DFT results

We ran DD-RSH-CAM on W on Al's site in α-Al2O3 (R-3c) and found that its ZPL (h⁺ capture at q = 0) is 5.35 eV, its Franck–Condon shift for hole capture at charge 0 is 1.14 eV, its average vibrational quantum for hole capture by a center of charge 0 is 97 meV, its lower bound on the Huang–Rhys factor S for hole capture in charge state 0 is 11.7, its crossing-point barrier for nonradiative multiphonon hole capture by the center in charge state 0 is 3.90 eV and its emission peak energy for radiative hole capture in charge state 0 is 4.21 eV.
When Ir(CH₂CHCH) on Al/Ir-terminated IrAl(110) is calculated with rev-vdW-DF2, the shortest Ir–Al bond length between adsorbate and surface is 2.38 Å, the shortest Ir(adsorbate)–Ir(surface) bond length is 2.61 Å, the shortest C–Ir bond length between adsorbate and surface is 2.06 Å, the longest Ir–C bond in the adsorbed species is 2.18 Å, the longest C–H bond in the adsorbed species is 1.10 Å and the maximum C-C bond length within the adsorbate is 1.44 Å.